DFT results

Within r²SCAN+rVV10, cubic Co1 Mn1 (Pm-3m, No. 221) is found to have a net magnetic moment of 2.02 μB/atom.